Relaxed structures from a DFT study of interstitial H in amorphous Sn-Zn oxide (Sn:Zn = 1:1)

They can include metastable forms and reference structures, such as a clean host or a free molecule. Learned potentials proposed many of the starting structures, and made any amorphous part.

A periodic cell (HO93Sn31Zn31, charge +1), relaxed in r2SCAN:
156
Lattice="12.4206 0 0 0 12.4206 0 0 0 12.4206" pbc="T T T"
Zn 11.666 6.535 0.023
O 3.245 2.079 0.103
Zn 11.948 9.763 0.12
Zn 6.486 11.111 0.148
O 1.117 4.193 0.325
Sn 2.674 5.577 0.276
O 4.66 6.3 0.424
Zn 8.66 8.547 0.364
O 8.44 10.663 0.354
O 11.116 11.523 0.352
O 3.117 9.163 0.565
Zn 2.751 11.18 0.561
O 11.214 2.262 1.128
Sn 12.286 0.499 1.235
Sn 5.423 4.662 1.349
O 11.339 5.255 1.37
O 8.265 5.334 1.461
O 8.345 1.124 1.594
O 6.874 8.247 1.555
Zn 9.332 2.721 1.747
O 1.231 11.485 1.701
O 1.919 6.735 1.75
O 3.335 4.349 1.881
Zn 6.466 1.274 1.955
Sn 0.014 3.674 1.95
O 9.629 7.667 1.973
O 1.179 1.954 2.139
H 0.026 8.406 2.09
O 11.86 9.184 2.112
O 6.477 11.346 2.089
Zn 8.671 11.7 2.145
O 3.79 0.206 2.159
Sn 3.235 2.149 2.197
O 5.268 2.776 2.167
Sn 3.004 8.379 2.368
Sn 9.879 5.729 2.606
Zn 7.123 6.743 2.806
O 11.479 12.255 3.022
O 5.894 5.309 3.11
Zn 6.937 9.487 3.057
O 9.953 3.769 3.227
Sn 0.348 10.704 3.328
Zn 2.524 5.567 3.41
O 4.048 9.928 3.388
O 8.963 10.02 3.391
Sn 5.037 11.704 3.46
O 0.684 4.463 3.595
O 3.79 7.103 3.623
Sn 10.357 8.501 3.657
O 1.647 9.118 3.717
O 11.311 6.699 3.846
O 5.683 1.087 4.105
Zn 5.658 3.664 4.121
O 8.542 5.989 4.185
O 8.709 0.129 4.297
O 2.839 2.259 4.309
O 7.388 3.028 4.513
O 6.788 7.972 4.461
Zn 10.56 0.556 4.621
O 11.505 9.81 4.638
O 6.51 10.795 4.638
O 1.465 11.63 4.726
Zn 1.206 1.133 4.856
Sn 8.903 4.143 5.032
Zn 4.938 7.609 4.992
Zn 7.363 1.222 5.213
O 11.827 1.771 5.243
Sn 12.396 5.549 5.248
Sn 2.845 10.132 5.158
O 2.052 5.549 5.345
Sn 8.73 10.769 5.277
Zn 4.284 1.408 5.456
O 9.436 8.325 5.545
O 4.122 11.747 5.46
O 4.427 4.009 5.59
O 10.737 4.551 5.707
Sn 2.393 3.68 6.123
Sn 7.76 7.188 6.06
O 4.444 9.202 6.148
Zn 12.35 9.107 6.177
O 10.282 11.677 6.23
O 9.153 2.679 6.527
O 12.186 7.139 6.528
O 5.746 6.684 6.588
Sn 5.732 10.835 6.573
O 1.817 1.749 6.689
O 0.475 4.019 6.748
O 8.239 5.295 6.694
O 1.732 9.452 6.651
O 7.648 10.083 6.734
O 6.649 0.277 6.88
Sn 11.238 2.799 6.867
Sn 5.064 4.927 7.302
Zn 10.341 7.778 7.318
O 4.322 1.588 7.387
O 6.414 3.496 7.621
O 11.229 9.557 7.79
O 3.222 4.213 7.901
Zn 1.11 7.331 7.936
Sn 11.381 11.579 7.93
O 3.028 6.995 7.985
O 8.277 7.841 7.999
Zn 4.411 8.281 7.986
Sn 2.66 0.708 8.146
O 10.957 1.144 8.146
Sn 8.387 3.809 8.154
O 3.596 11.364 8.302
Sn 6.06 1.541 8.413
O 5.782 9.752 8.419
O 0.97 11.899 8.423
O 10.42 3.929 8.478
Zn 2.012 10.089 8.475
Zn 7.879 9.712 8.614
Zn 9.239 0.67 9.106
O 7.936 2.026 9.052
O 10.617 6.933 9.084
O 4.995 5.646 9.236
O 0.872 5.723 9.168
Sn 2.907 5.589 9.422
O 0.873 8.7 9.395
O 8.654 11.186 9.512
O 5.649 0.044 9.748
Sn 11.493 5.12 9.665
Zn 8.634 6.915 9.669
O 7.945 4.943 9.799
Zn 11.377 8.792 9.783
O 3.434 9.183 9.819
O 11.32 11.295 9.921
O 2.632 1.456 9.997
O 5.299 2.583 10.03
Sn 4.791 10.636 10.01
Zn 5.879 4.386 10.34
O 12.227 3.336 10.477
Zn 0.614 11.998 10.53
O 2.964 4.279 10.977
O 9.58 0.81 11.085
O 2.634 6.8 11.093
Sn 4.567 1.171 11.241
Sn 1.967 8.681 11.171
Sn 1.624 2.737 11.301
O 10.411 5.557 11.314
Sn 9.736 11.175 11.268
Zn 10.809 2.36 11.447
O 10.243 9.175 11.363
O 5.924 9.67 11.404
O 7.903 7.083 11.512
O 3.907 11.716 11.548
O 1.263 10.521 11.573
O 0.519 1.078 11.786
Sn 8.429 5.081 11.894
Zn 7.978 1.544 11.954
O 9.08 3.19 12.143
O 6.496 4.253 12.148
O 0.284 7.997 12.11
Zn 5.881 7.905 12.307
O 6.232 0.799 12.364

A periodic cell (HO93Sn31Zn31, charge +1), relaxed in HSE06:
156
Lattice="12.4206 0 0 0 12.4206 0 0 0 12.4206" pbc="T T T"
O 3.258 2.107 0.102
Zn 11.936 9.706 0.122
Zn 6.519 11.181 0.14
Zn 5.293 8.264 0.188
O 1.081 4.215 0.304
Sn 2.63 5.59 0.283
O 8.456 10.638 0.34
O 11.169 11.525 0.321
Zn 8.476 8.508 0.377
O 4.552 6.325 0.484
Zn 2.768 11.148 0.547
O 3.319 9.088 0.599
O 11.231 2.253 1.122
Sn 12.318 0.491 1.23
Sn 5.382 4.697 1.325
O 11.33 5.273 1.399
O 8.302 5.345 1.463
O 6.737 8.285 1.545
O 8.322 1.129 1.608
Zn 9.338 2.718 1.746
O 1.248 11.455 1.7
O 1.901 6.746 1.771
Sn 0.007 3.677 1.932
O 3.297 4.344 1.875
Zn 6.443 1.308 1.978
O 1.186 1.966 2.112
O 9.478 7.683 2.098
H 12.404 8.377 2.107
O 11.827 9.156 2.113
O 6.476 11.336 2.103
Zn 8.629 11.695 2.145
O 3.813 0.229 2.163
Sn 3.235 2.16 2.194
O 5.251 2.821 2.155
Sn 2.978 8.362 2.416
Sn 9.876 5.737 2.636
Zn 7.149 6.759 2.772
O 11.503 12.246 3.002
O 5.882 5.35 3.063
Zn 6.938 9.484 3.092
O 9.929 3.772 3.233
Sn 0.34 10.685 3.312
Zn 2.519 5.551 3.409
O 4.03 9.945 3.404
O 8.953 10.051 3.451
Sn 5.036 11.711 3.464
O 0.653 4.457 3.578
O 3.762 7.112 3.671
Sn 10.322 8.503 3.705
O 1.641 9.125 3.713
O 11.293 6.7 3.857
O 5.681 1.089 4.085
Zn 5.654 3.735 4.102
O 8.523 5.957 4.214
O 8.706 0.177 4.322
O 2.838 2.263 4.29
O 6.809 7.966 4.466
Zn 10.586 0.532 4.609
O 7.354 3.067 4.555
O 11.521 9.786 4.625
O 6.5 10.815 4.651
O 1.463 11.616 4.7
Zn 1.225 1.123 4.849
Sn 8.905 4.13 5.038
Zn 4.959 7.613 5.007
Zn 7.34 1.255 5.221
O 11.843 1.75 5.245
Sn 12.387 5.527 5.232
Sn 2.852 10.153 5.152
O 2.03 5.511 5.334
Sn 8.693 10.844 5.292
Zn 4.284 1.426 5.456
O 4.125 11.754 5.463
O 4.417 3.983 5.599
O 9.445 8.26 5.564
O 10.747 4.524 5.689
Sn 7.777 7.137 6.045
Sn 2.387 3.676 6.133
Zn 12.369 9.088 6.166
O 4.45 9.22 6.156
O 10.304 11.646 6.211
O 9.161 2.672 6.511
O 5.784 6.611 6.539
O 12.215 7.118 6.505
O 1.75 9.461 6.629
Sn 5.73 10.845 6.576
O 1.858 1.746 6.674
O 0.469 3.993 6.742
O 8.284 5.273 6.715
O 7.649 10.116 6.735
Sn 11.237 2.779 6.843
O 6.624 0.283 6.881
Sn 5.072 4.903 7.296
Zn 10.357 7.755 7.301
O 4.33 1.588 7.401
O 6.425 3.492 7.63
O 11.253 9.568 7.778
O 3.224 4.221 7.889
Zn 1.131 7.279 7.915
Sn 11.398 11.587 7.913
O 3.05 6.987 8.005
O 8.277 7.828 7.98
Zn 4.373 8.333 8.013
O 10.944 1.13 8.101
Sn 8.404 3.784 8.146
Sn 2.665 0.732 8.158
O 3.579 11.39 8.318
Sn 6.061 1.549 8.42
O 5.768 9.8 8.426
Zn 1.994 10.116 8.445
O 0.976 11.916 8.409
O 10.438 3.892 8.454
Zn 7.874 9.702 8.606
O 7.946 2.003 9.015
O 10.669 6.881 9.048
Zn 9.249 0.646 9.125
O 5.004 5.613 9.216
O 0.909 5.694 9.172
Sn 2.94 5.57 9.425
O 0.878 8.687 9.351
O 8.669 11.159 9.533
Sn 11.538 5.059 9.616
Zn 8.695 6.873 9.623
Zn 11.375 8.768 9.729
O 5.639 0.071 9.756
O 7.983 4.902 9.796
O 3.432 9.205 9.813
O 11.319 11.369 9.894
O 2.658 1.513 9.979
O 5.337 2.593 10.05
Sn 4.76 10.687 10.002
Zn 5.954 4.397 10.325
O 12.258 3.274 10.447
Zn 0.609 11.959 10.569
O 2.941 4.294 10.995
O 9.574 0.798 11.104
O 2.659 6.799 11.082
Sn 1.939 8.639 11.095
Sn 4.563 1.2 11.24
Sn 1.633 2.734 11.302
O 10.516 5.421 11.283
O 10.344 9.21 11.318
Sn 9.769 11.161 11.266
O 5.84 9.765 11.441
Zn 10.799 2.372 11.45
O 8.184 7.048 11.485
O 3.84 11.772 11.504
O 1.298 10.452 11.593
O 0.593 1.051 11.809
Sn 8.483 5.092 11.903
Zn 7.983 1.534 11.975
O 0.336 7.939 12.118
O 9.069 3.191 12.158
O 6.503 4.359 12.159
O 6.213 0.819 12.373
Zn 11.709 6.458 12.388

A periodic cell (HO93Sn31Zn31, charge +1), relaxed in r2SCAN:
156
Lattice="12.4206 0 0 0 12.4206 0 0 0 12.4206" pbc="T T T"
O 3.286 2.062 0.117
Zn 6.505 11.189 0.136
Sn 2.577 5.539 0.316
Zn 5.226 8.21 0.28
O 11.205 11.456 0.281
O 1.164 4.027 0.435
Zn 8.246 8.537 0.397
Zn 12.361 9.911 0.392
O 8.447 10.589 0.381
O 4.53 6.267 0.509
O 3.29 9.044 0.642
Zn 2.863 11.212 0.634
O 11.228 2.259 0.976
Sn 12.267 0.495 1.213
Sn 5.376 4.626 1.343
O 11.741 5.559 1.347
O 8.63 4.826 1.366
O 8.428 1.167 1.583
Zn 9.322 2.841 1.612
O 9.742 7.573 1.642
H 0.039 6.146 1.686
O 6.699 8.204 1.704
O 1.186 11.384 1.657
Zn 6.523 1.278 1.843
O 1.828 6.69 1.813
O 3.334 4.313 1.94
Sn 12.357 3.599 2.04
O 5.269 2.71 2.128
O 6.463 11.546 2.065
O 3.697 0.202 2.182
O 1.133 1.883 2.234
Sn 3.202 2.163 2.204
O 11.809 9.358 2.192
Zn 8.598 11.71 2.257
Sn 10.033 5.697 2.471
Sn 2.811 8.378 2.473
O 10.436 3.762 3.041
Zn 7.054 6.701 2.985
O 11.461 12.334 3.014
O 5.979 5.162 3.1
Zn 6.907 9.413 3.238
Zn 2.618 5.519 3.447
Sn 10.478 8.489 3.364
O 8.902 9.79 3.4
O 3.865 10.012 3.363
Sn 0.26 10.733 3.364
Sn 4.987 11.748 3.445
O 0.767 4.485 3.586
O 3.814 7.122 3.606
O 11.343 6.719 3.789
O 8.652 5.907 3.928
O 1.524 9.101 3.876
Zn 5.791 3.466 4.11
O 5.684 1.128 4.176
O 2.841 2.28 4.328
O 8.774 12.261 4.306
O 7.633 2.916 4.354
O 6.332 10.73 4.543
Zn 10.511 0.613 4.622
O 6.758 7.857 4.589
O 11.276 9.875 4.707
O 1.393 11.661 4.737
Zn 1.177 1.173 4.845
Sn 8.938 4.221 5.028
Zn 7.454 1.062 5.126
Zn 4.857 7.591 5.08
Sn 0.038 5.54 5.213
Sn 2.816 10.193 5.186
O 11.794 1.789 5.276
O 2.127 5.556 5.368
Sn 9.193 10.453 5.357
Zn 4.275 1.41 5.502
O 4.087 11.785 5.507
O 4.52 4 5.572
O 9.471 8.225 5.62
O 10.762 4.604 5.685
Sn 2.445 3.672 6.105
Zn 12.357 9.106 6.113
O 4.416 9.223 6.167
Sn 7.697 7.354 6.295
O 10.301 11.801 6.352
O 9.194 2.762 6.543
O 12.268 7.143 6.466
Sn 5.788 10.822 6.502
O 8.205 5.375 6.62
O 7.693 9.972 6.583
O 1.86 1.742 6.691
O 0.507 4.015 6.693
O 5.683 6.765 6.749
O 1.702 9.508 6.666
O 6.702 0.238 6.855
Sn 11.262 2.829 6.914
Sn 5.09 4.909 7.322
Zn 10.444 7.658 7.284
O 4.367 1.582 7.42
O 6.472 3.495 7.581
O 11.218 9.584 7.702
O 3.246 4.193 7.892
Zn 1.16 7.316 7.895
O 3.051 6.985 8.01
Zn 4.467 8.255 8.02
Sn 11.445 11.614 7.979
Sn 2.697 0.726 8.172
O 11.019 1.188 8.24
Sn 8.423 3.852 8.16
O 8.25 7.899 8.164
Sn 6.128 1.528 8.393
O 5.832 9.815 8.39
O 3.578 11.366 8.409
O 10.462 3.996 8.5
Zn 2.059 10.104 8.472
O 1.002 11.938 8.46
Zn 7.896 9.79 8.565
O 7.993 2.023 9.015
Zn 9.267 0.649 9.131
O 0.899 5.711 9.127
O 10.685 6.922 9.06
O 4.986 5.611 9.259
O 0.927 8.72 9.336
Sn 2.916 5.565 9.436
O 8.74 11.171 9.496
O 5.69 0.042 9.73
Zn 11.43 8.905 9.663
O 7.929 4.992 9.75
Sn 11.553 5.139 9.755
Zn 8.783 7.072 9.815
O 3.54 9.108 9.846
O 11.417 11.129 9.941
O 2.706 1.464 10.021
O 5.362 2.596 10.007
Sn 4.827 10.634 10.03
Zn 5.918 4.401 10.361
O 12.3 3.321 10.457
Zn 0.677 11.94 10.552
O 2.946 4.273 11.009
O 9.674 0.665 11.085
O 2.57 6.764 11.125
Sn 1.968 8.651 11.113
O 10.107 8.977 11.138
Sn 4.615 1.194 11.214
Zn 10.879 2.265 11.322
Sn 1.654 2.703 11.331
Sn 9.794 11.027 11.287
O 10.473 5.628 11.381
O 5.907 9.67 11.508
O 8.066 6.99 11.607
O 1.532 10.55 11.562
O 4.043 11.729 11.621
O 0.583 1.02 11.779
O 9.132 3.109 11.775
Sn 8.488 5.001 11.796
Zn 8.079 1.484 11.877
O 0.263 8.144 12.094
O 6.518 4.295 12.177
Zn 10.909 7.394 12.198
O 6.318 0.831 12.283

A periodic cell (HO93Sn31Zn31, charge +1), relaxed in HSE06:
156
Lattice="12.4206 0 0 0 12.4206 0 0 0 12.4206" pbc="T T T"
O 3.296 2.08 0.113
Zn 6.523 11.196 0.126
O 11.239 11.476 0.25
Sn 2.579 5.552 0.309
Zn 5.226 8.232 0.29
O 1.163 4.052 0.418
Zn 8.266 8.529 0.42
Zn 12.361 9.903 0.352
O 8.461 10.598 0.388
O 4.521 6.261 0.51
Zn 2.863 11.188 0.615
O 3.305 9.052 0.666
O 11.256 2.243 0.957
Sn 12.296 0.499 1.203
Sn 5.359 4.633 1.346
O 11.75 5.588 1.342
O 8.652 4.853 1.372
O 8.403 1.199 1.588
Zn 9.344 2.849 1.597
O 9.763 7.564 1.642
H 0.053 6.163 1.677
O 6.709 8.198 1.718
O 1.207 11.405 1.652
Zn 6.487 1.282 1.816
O 1.847 6.704 1.801
O 3.328 4.314 1.923
Sn 12.367 3.612 2.008
O 5.254 2.727 2.13
O 6.453 11.572 2.06
O 3.715 0.226 2.195
O 1.146 1.91 2.204
Sn 3.201 2.171 2.201
O 11.842 9.381 2.163
Zn 8.55 11.747 2.276
Sn 10.056 5.689 2.486
Sn 2.824 8.38 2.475
O 10.493 3.762 2.977
Zn 7.072 6.684 3.01
O 11.498 12.33 3.002
O 5.97 5.162 3.092
Sn 10.521 8.501 3.303
Zn 6.917 9.377 3.276
Sn 0.289 10.738 3.344
Zn 2.608 5.524 3.434
O 8.915 9.722 3.445
O 3.866 10.028 3.366
Sn 4.99 11.755 3.446
O 0.753 4.515 3.553
O 3.8 7.134 3.62
O 11.325 6.735 3.8
O 8.668 5.878 3.929
O 1.541 9.116 3.854
Zn 5.791 3.467 4.107
O 5.683 1.124 4.182
O 2.832 2.29 4.323
O 8.779 12.215 4.31
O 7.633 2.931 4.397
O 6.321 10.722 4.533
Zn 10.53 0.557 4.615
O 6.771 7.829 4.631
O 11.292 9.84 4.675
O 1.404 11.652 4.725
Zn 1.181 1.165 4.865
Zn 7.456 1.042 5.117
Sn 8.899 4.249 5.085
Zn 4.86 7.577 5.096
Sn 0.037 5.51 5.199
Sn 2.831 10.197 5.175
O 11.788 1.752 5.301
O 2.114 5.522 5.358
Sn 9.208 10.396 5.376
Zn 4.269 1.408 5.51
O 4.096 11.778 5.511
O 4.517 3.974 5.597
O 10.759 4.569 5.638
O 9.447 8.218 5.726
Sn 2.445 3.666 6.106
Zn 12.377 9.088 6.09
O 4.422 9.228 6.158
O 10.324 11.745 6.332
O 12.29 7.115 6.444
Sn 7.674 7.362 6.36
Sn 5.793 10.829 6.487
O 9.185 2.784 6.567
O 1.716 9.518 6.642
O 7.687 10 6.591
O 1.89 1.744 6.691
O 0.493 3.987 6.665
O 8.221 5.395 6.666
O 5.669 6.728 6.753
O 6.679 0.244 6.855
Sn 11.245 2.818 6.9
Sn 5.078 4.89 7.337
Zn 10.493 7.623 7.273
O 4.366 1.581 7.436
O 6.474 3.504 7.606
O 11.259 9.588 7.691
O 3.228 4.207 7.886
Zn 1.16 7.296 7.897
O 3.049 6.981 8.03
Zn 4.445 8.276 8.02
Sn 11.454 11.615 7.963
Sn 2.693 0.745 8.19
O 10.988 1.171 8.203
Sn 8.422 3.835 8.188
O 8.102 7.908 8.231
Sn 6.119 1.527 8.398
O 5.79 9.866 8.376
O 3.533 11.388 8.444
O 10.467 3.991 8.49
Zn 2.027 10.123 8.454
O 0.986 11.966 8.451
Zn 7.841 9.809 8.591
O 7.983 2.01 9.009
O 10.664 6.907 9.045
Zn 9.258 0.631 9.142
O 0.893 5.703 9.141
O 4.971 5.582 9.263
O 0.92 8.717 9.319
Sn 2.913 5.562 9.439
O 8.725 11.161 9.532
Zn 11.418 8.923 9.648
O 5.665 0.052 9.726
Sn 11.55 5.124 9.745
O 7.944 4.971 9.771
Zn 8.756 7.027 9.791
O 3.532 9.119 9.842
O 11.396 11.151 9.916
O 2.709 1.508 10.014
O 5.373 2.591 10.017
Sn 4.795 10.656 10.026
Zn 5.924 4.396 10.377
O 12.301 3.319 10.462
Zn 0.656 11.937 10.558
O 2.928 4.287 11.01
O 9.668 0.667 11.092
O 2.584 6.769 11.118
Sn 1.957 8.638 11.076
Sn 4.604 1.203 11.209
O 10.16 9.007 11.169
Zn 10.874 2.269 11.334
Sn 1.656 2.713 11.335
Sn 9.8 11.035 11.296
O 10.482 5.611 11.359
O 5.878 9.701 11.498
O 1.526 10.526 11.542
O 8.103 6.988 11.614
O 4.008 11.754 11.596
O 0.624 1.02 11.782
O 9.127 3.121 11.798
Sn 8.497 5.01 11.817
Zn 8.079 1.487 11.89
O 0.285 8.126 12.077
O 6.522 4.33 12.199
Zn 10.93 7.37 12.18
O 6.305 0.833 12.265

A periodic cell (HO93Sn31Zn31, charge -1), relaxed in r2SCAN:
156
Lattice="12.4206 0 0 0 12.4206 0 0 0 12.4206" pbc="T T T"
O 3.246 2.04 0.117
Zn 5.892 7.89 0.109
Zn 11.403 6.908 0.191
Zn 6.5 11.153 0.155
O 11.166 11.492 0.243
Sn 2.676 5.505 0.311
O 4.674 6.045 0.312
Zn 12.411 9.986 0.322
O 1.184 4.08 0.414
Zn 8.59 8.575 0.41
O 8.471 10.698 0.453
Zn 2.736 11.232 0.527
O 2.526 9.24 0.629
O 11.163 2.298 1.092
Sn 12.181 0.539 1.234
O 11.444 5.295 1.283
Sn 5.435 4.523 1.367
O 8.428 4.955 1.421
H 4.698 8.306 1.421
O 8.403 1.21 1.578
O 9.918 7.538 1.596
O 1.147 11.521 1.588
Zn 9.253 2.897 1.662
Zn 6.499 1.259 1.795
O 2.013 6.684 1.772
O 7.077 8.16 1.77
Sn 12.377 3.669 1.99
O 3.349 4.274 1.971
O 11.885 9.38 2.1
O 6.455 11.614 2.053
O 3.675 0.22 2.235
O 1.111 1.933 2.195
Sn 3.171 2.158 2.227
O 5.263 2.657 2.181
Sn 3.12 8.364 2.331
Zn 8.586 11.753 2.256
Sn 9.95 5.659 2.53
Zn 7.079 6.651 3.032
O 11.477 12.291 3.04
O 5.927 5.158 3.131
O 10.163 3.732 3.233
Sn 10.595 8.492 3.291
Zn 6.966 9.35 3.292
Sn 0.37 10.713 3.302
Zn 2.551 5.576 3.441
O 8.976 9.725 3.418
O 3.975 10.03 3.367
Sn 5.011 11.761 3.451
O 0.695 4.471 3.608
O 1.651 9.124 3.742
O 11.324 6.695 3.798
O 3.733 7.122 3.778
O 8.635 5.933 4.03
O 5.649 1.113 4.247
Zn 5.733 3.471 4.18
O 8.765 12.235 4.286
O 2.797 2.272 4.363
O 7.544 2.911 4.457
O 6.387 10.726 4.53
Zn 10.51 0.579 4.614
O 6.773 7.833 4.672
O 11.355 9.841 4.654
O 1.447 11.652 4.709
Zn 1.14 1.139 4.89
Sn 8.946 4.171 5.019
Zn 7.441 1.039 5.139
Sn 2.858 10.122 5.134
Sn 12.418 5.537 5.239
Zn 4.886 7.526 5.15
O 11.764 1.775 5.305
O 2.066 5.523 5.381
Sn 9.21 10.393 5.351
Zn 4.206 1.351 5.522
O 4.1 11.735 5.549
O 4.468 4.022 5.614
O 9.474 8.239 5.722
O 10.736 4.622 5.767
Sn 2.412 3.658 6.122
Zn 12.386 9.11 6.096
O 4.448 9.202 6.182
O 10.295 11.772 6.317
Sn 7.718 7.333 6.388
O 12.26 7.151 6.469
Sn 5.812 10.802 6.488
O 9.172 2.75 6.585
O 1.736 9.486 6.634
O 7.711 9.994 6.614
O 1.833 1.722 6.715
O 0.482 3.988 6.736
O 8.199 5.352 6.659
O 5.694 6.747 6.831
O 6.697 0.237 6.876
Sn 11.228 2.834 6.94
O 4.326 1.545 7.436
Sn 5.039 4.909 7.374
Zn 10.464 7.746 7.353
O 6.421 3.488 7.591
O 11.273 9.592 7.686
O 3.194 4.181 7.923
Zn 1.155 7.328 7.883
O 3.046 6.963 7.993
Zn 4.436 8.272 8.046
Sn 11.373 11.581 7.984
Sn 2.656 0.701 8.195
O 10.986 1.176 8.247
Sn 8.368 3.884 8.185
O 8.223 7.908 8.276
Sn 6.092 1.522 8.398
O 5.816 9.84 8.39
O 0.918 11.961 8.422
O 10.41 4.014 8.538
Zn 1.961 10.139 8.455
O 3.487 11.337 8.508
Zn 7.878 9.811 8.604
Zn 9.243 0.721 9.116
O 7.934 2.057 9.062
O 0.853 5.721 9.117
O 10.731 7.029 9.102
O 4.932 5.593 9.313
O 0.96 8.72 9.303
Sn 2.863 5.583 9.451
O 8.668 11.278 9.465
O 5.628 0.034 9.724
O 7.824 4.923 9.815
Sn 11.483 5.204 9.752
Zn 11.481 8.836 9.922
O 3.603 9.032 9.912
O 11.335 11.089 9.947
O 2.614 1.425 10.048
O 5.263 2.579 9.985
Zn 8.896 7.386 10.064
Sn 4.827 10.601 10.055
Zn 5.864 4.364 10.405
O 12.247 3.421 10.504
Zn 0.54 12.075 10.5
O 2.935 4.251 10.978
O 9.645 0.745 11.078
Sn 1.96 8.696 11.118
O 9.736 9.033 11.058
Sn 4.582 1.172 11.22
O 2.473 6.76 11.152
Sn 1.619 2.732 11.33
O 10.301 5.78 11.306
O 1.428 10.65 11.345
Sn 9.706 11.103 11.266
Zn 10.865 2.325 11.386
O 6.001 9.661 11.468
O 7.747 7.02 11.685
O 4.071 11.693 11.668
O 0.426 1.129 11.762
Sn 8.394 5.042 11.821
O 12.419 8.251 11.77
Zn 8.05 1.579 11.876
O 9.158 3.184 11.904
O 6.312 0.839 12.243
O 6.535 4.067 12.189

A periodic cell (HO93Sn31Zn31, charge -1), relaxed in HSE06:
156
Lattice="12.4206 0 0 0 12.4206 0 0 0 12.4206" pbc="T T T"
O 3.255 2.053 0.109
Zn 5.889 7.913 0.107
Zn 6.511 11.163 0.145
Zn 11.403 6.889 0.184
O 11.185 11.509 0.224
Sn 2.673 5.517 0.3
O 4.656 6.053 0.314
Zn 12.405 9.982 0.308
O 1.186 4.097 0.398
Zn 8.605 8.566 0.413
O 8.48 10.716 0.451
Zn 2.726 11.211 0.498
O 2.55 9.222 0.611
O 11.181 2.294 1.116
Sn 12.202 0.539 1.232
O 11.45 5.288 1.306
Sn 5.413 4.535 1.358
O 8.456 4.991 1.419
H 4.705 8.311 1.474
O 8.372 1.24 1.589
O 9.94 7.532 1.604
O 1.161 11.528 1.589
Zn 9.258 2.912 1.669
Zn 6.459 1.261 1.788
O 2.027 6.69 1.761
O 7.081 8.157 1.762
Sn 12.404 3.671 1.968
O 3.339 4.276 1.953
O 6.445 11.621 2.048
O 11.897 9.396 2.092
O 3.698 0.246 2.241
O 1.132 1.947 2.166
Sn 3.178 2.165 2.224
O 5.25 2.683 2.181
Sn 3.12 8.367 2.331
Zn 8.55 11.787 2.259
Sn 9.966 5.657 2.549
Zn 7.105 6.642 3.029
O 11.51 12.291 3.032
O 5.921 5.172 3.105
O 10.13 3.736 3.253
Sn 10.626 8.494 3.27
Zn 6.983 9.323 3.311
Sn 0.387 10.715 3.293
Zn 2.544 5.586 3.433
O 3.958 10.05 3.359
Sn 5.01 11.758 3.448
O 8.991 9.673 3.454
O 0.666 4.474 3.595
O 1.661 9.136 3.728
O 11.316 6.704 3.814
O 3.706 7.143 3.794
O 8.646 5.926 4.037
O 5.65 1.099 4.234
Zn 5.735 3.502 4.175
O 8.77 12.206 4.289
O 2.793 2.282 4.36
O 7.53 2.927 4.501
O 6.37 10.711 4.518
Zn 10.528 0.536 4.616
O 11.373 9.819 4.637
O 6.787 7.813 4.696
O 1.454 11.644 4.699
Zn 1.147 1.131 4.907
Sn 8.948 4.173 5.023
Zn 7.436 1.03 5.129
Sn 2.866 10.126 5.123
Sn 12.417 5.516 5.24
Zn 4.893 7.523 5.151
O 11.761 1.749 5.325
O 2.05 5.49 5.366
Sn 9.215 10.361 5.361
Zn 4.212 1.347 5.522
O 4.106 11.728 5.545
O 4.464 4.008 5.629
O 10.741 4.612 5.762
O 9.452 8.239 5.787
Sn 2.413 3.649 6.12
Zn 12.408 9.095 6.08
O 4.451 9.208 6.17
O 10.316 11.723 6.307
Sn 7.713 7.31 6.414
O 12.277 7.133 6.462
Sn 5.811 10.808 6.471
O 9.179 2.763 6.584
O 1.752 9.502 6.62
O 7.709 10.04 6.614
O 1.862 1.719 6.713
O 0.478 3.959 6.718
O 8.217 5.348 6.672
O 5.692 6.713 6.824
O 6.665 0.244 6.869
Sn 11.221 2.824 6.931
O 4.324 1.544 7.446
Sn 5.029 4.897 7.381
Zn 10.499 7.74 7.354
O 6.417 3.5 7.614
O 11.316 9.592 7.685
O 3.18 4.196 7.911
Zn 1.148 7.313 7.901
O 3.042 6.961 8.011
Zn 4.413 8.291 8.04
Sn 11.383 11.577 7.975
Sn 2.656 0.714 8.208
O 10.966 1.157 8.216
Sn 8.371 3.872 8.181
O 8.152 7.916 8.292
Sn 6.085 1.522 8.398
O 5.786 9.876 8.375
Zn 1.933 10.153 8.446
O 0.908 11.982 8.423
O 10.415 4.002 8.53
O 3.458 11.355 8.529
Zn 7.841 9.83 8.599
O 7.93 2.045 9.026
Zn 9.237 0.71 9.127
O 0.846 5.707 9.129
O 10.715 7.013 9.104
O 4.919 5.569 9.31
O 0.962 8.717 9.307
Sn 2.86 5.578 9.45
O 8.656 11.271 9.492
O 5.612 0.042 9.719
Sn 11.48 5.185 9.744
O 7.85 4.891 9.825
Zn 11.484 8.826 9.931
O 3.595 9.049 9.912
O 11.317 11.104 9.931
O 2.613 1.455 10.041
O 5.275 2.571 9.992
Zn 8.886 7.396 10.049
Sn 4.806 10.619 10.046
Zn 5.892 4.356 10.395
O 12.248 3.417 10.512
Zn 0.52 12.071 10.511
O 2.918 4.261 10.976
O 9.642 0.746 11.086
O 2.473 6.76 11.141
Sn 1.96 8.69 11.111
O 9.75 9.045 11.069
Sn 4.577 1.178 11.215
Sn 1.622 2.738 11.331
O 10.329 5.743 11.305
O 1.412 10.633 11.34
Sn 9.709 11.107 11.267
Zn 10.862 2.332 11.408
O 5.973 9.68 11.462
O 4.046 11.712 11.64
O 7.776 7.014 11.675
O 0.444 1.136 11.772
Sn 8.41 5.047 11.829
O 0.01 8.237 11.771
Zn 8.057 1.571 11.908
O 9.154 3.189 11.933
O 6.297 0.842 12.237
O 6.539 4.112 12.205
